{"formula": "rhombohedral Ba2PCl", "sg": "#166", "case": "at 300 K", "xc": "r2SCAN+rVV10", "κph [W/m-K]": 2.6, "lattice thermal conductivity κl in the absence of isotopic disorder [W/m-K]": 2.6, "κph with boundary scattering for 100 nm grains [W/m-K]": 2.1, "lattice thermal diffusivity [mm²/s]": 2.3, "volumetric specific heat at constant volume [MJ/(m³ K)]": 1.15, "anharmonic linewidth/frequency (heat-capacity-weighted, %)": 3.0}
{"formula": "monoclinic CsGa3S5", "sg": "#14", "case": "at 600 K", "xc": "r2SCAN+rVV10", "κph [W/m-K]": 0.58, "lattice thermal conductivity κl in the absence of isotopic disorder [W/m-K]": 0.58, "κph with boundary scattering for 100 nm grains [W/m-K]": 0.51, "lattice thermal diffusivity [mm²/s]": 0.37, "volumetric specific heat at constant volume [MJ/(m³ K)]": 1.55, "anharmonic linewidth/frequency (heat-capacity-weighted, %)": 4.4}
{"formula": "tetragonal Ag2MgSiSe4", "sg": "#121", "case": "at 300 K", "xc": "r2SCAN+rVV10", "κph [W/m-K]": 0.67, "lattice thermal conductivity κl in the absence of isotopic disorder [W/m-K]": 0.68, "κph with boundary scattering for 100 nm grains [W/m-K]": 0.60, "lattice thermal diffusivity [mm²/s]": 0.43, "volumetric specific heat at constant volume [MJ/(m³ K)]": 1.55, "anharmonic linewidth/frequency (heat-capacity-weighted, %)": 7.8}
{"formula": "Ba2MgSeO6", "sg": "Fm-3m", "case": "at 600 K", "xc": "DFT (r2SCAN)", "κph [W/m-K]": 4.2, "lattice thermal conductivity κl in the absence of isotopic disorder [W/m-K]": 4.2, "κph with boundary scattering for 100 nm grains [W/m-K]": 3.1, "lattice thermal diffusivity [mm²/s]": 1.4, "volumetric specific heat at constant volume [MJ/(m³ K)]": 3.08, "anharmonic linewidth/frequency (heat-capacity-weighted, %)": 5.4}
{"formula": "rhombohedral BaHgO2", "sg": "#166", "case": "at 300 K", "xc": "DFT (r2SCAN)", "κ_lat (a axis) [W/m-K]": 6.0, "lattice thermal conductivity along the b axis [W/m-K]": 6.0, "lattice thermal conductivity κl in the c direction [W/m-K]": 9.9}
{"formula": "trechmannite (AgAsS2)", "case": "at 300 K", "xc": "DFT (r2SCAN)", "κ_lat (a axis) [W/m-K]": 0.71, "lattice thermal conductivity along the b axis [W/m-K]": 0.71, "lattice thermal conductivity κl in the c direction [W/m-K]": 0.50}
{"formula": "L10 MnPt", "case": "at 600 K", "xc": "DFT (r2SCAN)", "remark": "metallic, and in good metals electrons carry most of the heat; by PBEsol, their part is 67 W/(m K) at 300 K; the lattice part leaves out scattering by electrons, so may be too high", "κ_lat (a axis) [W/m-K]": 5.2, "lattice thermal conductivity along the b axis [W/m-K]": 5.2, "lattice thermal conductivity κl in the c direction [W/m-K]": 4.9}
{"formula": "monoclinic TlCuAsO4", "sg": "#15", "case": "at 300 K", "xc": "DFT (r2SCAN)", "κ_lat (a axis) [W/m-K]": 1.1, "lattice thermal conductivity along the b axis [W/m-K]": 1.4, "lattice thermal conductivity κl in the c direction [W/m-K]": 0.61}
{"formula": "Ca5V3O13", "sg": "P63/m", "case": "at 300 K", "xc": "DFT (r2SCAN)", "κ_lat (a axis) [W/m-K]": 1.3, "lattice thermal conductivity along the b axis [W/m-K]": 1.3, "lattice thermal conductivity κl in the c direction [W/m-K]": 1.6}
{"formula": "orthorhombic Cu3TaTe2Se2", "sg": "#35", "case": "at 300 K", "xc": "r2SCAN+rVV10", "κ_lat (a axis) [W/m-K]": 5.0, "lattice thermal conductivity along the b axis [W/m-K]": 4.8, "lattice thermal conductivity κl in the c direction [W/m-K]": 4.7}
{"formula": "orthorhombic Ca2MgAsP", "sg": "#36", "case": "at 600 K", "xc": "DFT (r2SCAN)", "κ_lat (a axis) [W/m-K]": 2.3, "lattice thermal conductivity along the b axis [W/m-K]": 1.4, "lattice thermal conductivity κl in the c direction [W/m-K]": 1.7}
{"formula": "rhombohedral BaGe(BO3)2", "sg": "#148", "case": "at 300 K", "xc": "DFT (r2SCAN)", "κ_lat (a axis) [W/m-K]": 8.0, "lattice thermal conductivity along the b axis [W/m-K]": 8.0, "lattice thermal conductivity κl in the c direction [W/m-K]": 3.2}
{"formula": "Sr5Si2N6", "sg": "C2/c", "case": "at 600 K", "xc": "DFT (r2SCAN)", "κph [W/m-K]": 1.1, "lattice thermal conductivity κl in the absence of isotopic disorder [W/m-K]": 1.1, "κph with boundary scattering for 100 nm grains [W/m-K]": 1.0, "lattice thermal diffusivity [mm²/s]": 0.47, "volumetric specific heat at constant volume [MJ/(m³ K)]": 2.31, "anharmonic linewidth/frequency (heat-capacity-weighted, %)": 5.2}
{"formula": "hexagonal BaCa3Se4", "sg": "#194", "case": "at 300 K", "xc": "r2SCAN+rVV10", "κph [W/m-K]": 4.8, "lattice thermal conductivity κl in the absence of isotopic disorder [W/m-K]": 5.0, "κph with boundary scattering for 100 nm grains [W/m-K]": 3.5, "lattice thermal diffusivity [mm²/s]": 3.4, "volumetric specific heat at constant volume [MJ/(m³ K)]": 1.42, "anharmonic linewidth/frequency (heat-capacity-weighted, %)": 0.97}
{"formula": "monoclinic CuFeAsO6", "sg": "#15", "case": "at 600 K", "xc": "r2SCAN+U", "κph [W/m-K]": 5.5, "lattice thermal conductivity κl in the absence of isotopic disorder [W/m-K]": 5.5, "κph with boundary scattering for 100 nm grains [W/m-K]": 4.5, "lattice thermal diffusivity [mm²/s]": 1.4, "volumetric specific heat at constant volume [MJ/(m³ K)]": 3.85, "anharmonic linewidth/frequency (heat-capacity-weighted, %)": 2.8}
{"formula": "orthorhombic Ca2CdAs2", "sg": "#36", "case": "at 300 K", "xc": "r2SCAN+rVV10", "κ_lat (a axis) [W/m-K]": 2.7, "lattice thermal conductivity along the b axis [W/m-K]": 1.5, "lattice thermal conductivity κl in the c direction [W/m-K]": 1.8}